Simulation summary

## FeRh4ZnAl2 (P4/mmm)
r2SCAN meta-GGA results
Drude plasma frequency: 4.47 eV
√⟨v_F²⟩: 8.15 ×10⁵ m/s
electrical resistivity times electron MFP: 21.7 ×10⁻¹⁶ Ω m²
minimum plasma frequency: 4.23 eV
maximum plasma energy ħω_p: 4.58 eV
best-axis ρλ: 20.2 ×10⁻¹⁶ Ω m²

## La2CrPd3As4 (P-4m2)
r2SCAN meta-GGA results
Drude plasma frequency: 3.29 eV
√⟨v_F²⟩: 4.82 ×10⁵ m/s
electrical resistivity times electron MFP: 23.6 ×10⁻¹⁶ Ω m²
minimum plasma frequency: 2.10 eV
maximum plasma energy ħω_p: 3.75 eV
best-axis ρλ: 18.2 ×10⁻¹⁶ Ω m²

## V6Mn2Al intermetallic (C2/m)
r2SCAN meta-GGA results
Drude plasma frequency: 2.93 eV
√⟨v_F²⟩: 2.23 ×10⁵ m/s
electrical resistivity times electron MFP: 13.7 ×10⁻¹⁶ Ω m²
minimum plasma frequency: 1.68 eV
maximum plasma energy ħω_p: 4.33 eV
best-axis ρλ: 6.55 ×10⁻¹⁶ Ω m²

## nickel tin sulfide (Ni6SnS2) (I4mm)
r2SCAN meta-GGA results
Drude plasma frequency: 2.43 eV
√⟨v_F²⟩: 2.31 ×10⁵ m/s
electrical resistivity times electron MFP: 20.8 ×10⁻¹⁶ Ω m²
minimum plasma frequency: 1.31 eV
maximum plasma energy ħω_p: 2.83 eV
best-axis ρλ: 15.5 ×10⁻¹⁶ Ω m²

## LaFe5P3 (Cmcm)
r2SCAN meta-GGA results
Drude plasma frequency: 2.48 eV
√⟨v_F²⟩: 2.54 ×10⁵ m/s
electrical resistivity times electron MFP: 23.9 ×10⁻¹⁶ Ω m²
minimum plasma frequency: 1.68 eV
maximum plasma energy ħω_p: 3.33 eV
best-axis ρλ: 15.7 ×10⁻¹⁶ Ω m²

## K3CaPu2O6 (C2/m)
r2SCAN+U results
Drude plasma frequency: 0.48 eV
√⟨v_F²⟩: 0.72 ×10⁵ m/s
electrical resistivity times electron MFP: 183 ×10⁻¹⁶ Ω m²
minimum plasma frequency: 0.10 eV
maximum plasma energy ħω_p: 0.80 eV
best-axis ρλ: 68.6 ×10⁻¹⁶ Ω m²

## Mg8GaAl2 intermetallic (Immm)
r2SCAN meta-GGA results
Drude plasma frequency: 5.41 eV
√⟨v_F²⟩: 8.55 ×10⁵ m/s
electrical resistivity times electron MFP: 15.1 ×10⁻¹⁶ Ω m²
minimum plasma frequency: 5.27 eV
maximum plasma energy ħω_p: 5.58 eV
best-axis ρλ: 14.6 ×10⁻¹⁶ Ω m²

## Ba3PAt2 (C2/m)
r2SCAN+rVV10 results
Drude plasma frequency: 2.42 eV
√⟨v_F²⟩: 4.41 ×10⁵ m/s
electrical resistivity times electron MFP: 38.7 ×10⁻¹⁶ Ω m²
minimum plasma frequency: 2.07 eV
maximum plasma energy ħω_p: 2.58 eV
best-axis ρλ: 34.0 ×10⁻¹⁶ Ω m²

## ScMgZrRu intermetallic (P4mm)
r2SCAN meta-GGA results
Drude plasma frequency: 2.11 eV
√⟨v_F²⟩: 2.86 ×10⁵ m/s
electrical resistivity times electron MFP: 35.7 ×10⁻¹⁶ Ω m²
minimum plasma frequency: 1.81 eV
maximum plasma energy ħω_p: 2.24 eV
best-axis ρλ: 33.6 ×10⁻¹⁶ Ω m²

## YMg11Ni intermetallic (C2/m)
r2SCAN meta-GGA results
Drude plasma frequency: 4.38 eV
√⟨v_F²⟩: 5.54 ×10⁵ m/s
electrical resistivity times electron MFP: 15.5 ×10⁻¹⁶ Ω m²
minimum plasma frequency: 4.26 eV
maximum plasma energy ħω_p: 4.58 eV
best-axis ρλ: 15.0 ×10⁻¹⁶ Ω m²

## CeGa2Al2 (I4/mmm)
r2SCAN meta-GGA results
Drude plasma frequency: 4.95 eV
√⟨v_F²⟩: 6.02 ×10⁵ m/s
electrical resistivity times electron MFP: 12.8 ×10⁻¹⁶ Ω m²
minimum plasma frequency: 4.57 eV
maximum plasma energy ħω_p: 5.62 eV
best-axis ρλ: 10.1 ×10⁻¹⁶ Ω m²

## Mg2Ag3Au2 intermetallic (C2/m)
r2SCAN meta-GGA results
Drude plasma frequency: 7.06 eV
√⟨v_F²⟩: 11.7 ×10⁵ m/s
electrical resistivity times electron MFP: 11.9 ×10⁻¹⁶ Ω m²
minimum plasma frequency: 6.69 eV
maximum plasma energy ħω_p: 7.47 eV
best-axis ρλ: 10.9 ×10⁻¹⁶ Ω m²

## yttrium tin selenide (Y5SnSe4) (I4/m)
r2SCAN+rVV10 results
Drude plasma frequency: 4.43 eV
√⟨v_F²⟩: 7.13 ×10⁵ m/s
electrical resistivity times electron MFP: 18.8 ×10⁻¹⁶ Ω m²
minimum plasma frequency: 4.22 eV
maximum plasma energy ħω_p: 4.83 eV
best-axis ρλ: 15.7 ×10⁻¹⁶ Ω m²

## vanadium chromium arsenide (VCr3As4) (P2/m)
r2SCAN meta-GGA results
Drude plasma frequency: 2.78 eV
√⟨v_F²⟩: 3.54 ×10⁵ m/s
electrical resistivity times electron MFP: 31.5 ×10⁻¹⁶ Ω m²
minimum plasma frequency: 2.63 eV
maximum plasma energy ħω_p: 2.87 eV
best-axis ρλ: 28.4 ×10⁻¹⁶ Ω m²

## TiNiIr (P63/mmc)
r2SCAN meta-GGA results
Drude plasma frequency: 4.13 eV
√⟨v_F²⟩: 3.65 ×10⁵ m/s
electrical resistivity times electron MFP: 11.7 ×10⁻¹⁶ Ω m²
minimum plasma frequency: 3.91 eV
maximum plasma energy ħω_p: 4.54 eV
best-axis ρλ: 9.90 ×10⁻¹⁶ Ω m²

## Ti3NbC2P2 (P3m1)
r2SCAN meta-GGA results
Drude plasma frequency: 3.13 eV
√⟨v_F²⟩: 3.52 ×10⁵ m/s
electrical resistivity times electron MFP: 18.3 ×10⁻¹⁶ Ω m²
minimum plasma frequency: 2.66 eV
maximum plasma energy ħω_p: 3.34 eV
best-axis ρλ: 16.3 ×10⁻¹⁶ Ω m²